Calculated properties

AcN (space group P63mc), Hf substituting for Ac, 1 in 18
functional: r2SCAN meta-GGA
remark: doubtful
density of states within about 0.4 eV of the Fermi level: 0.142 states/eV per atom

ZrTiMoN3 (zirconium titanium molybdenum nitride) (space group Pm, no. 6)
functional: rSCAN
density of states within about 0.4 eV of the Fermi level: 0.321 states/eV per atom